Computed values

| Compound | Symmetry | Case | Functional | Volume [Å³/atom] |
|---|---|---|---|---|
| monoclinic ordered Ga$_{1.5}$Al$_{0.5}$O$_3$ | Cm, No. 8 | -1% uniaxial strain parallel to [010] | PET-MAD-S 1.6 (machine-learned potential) | 10.2 |
| trigonal Ag$_2$Cu$_7$Sn$_2$Sb | P3m1, No. 156 | - | WC | 15.2 |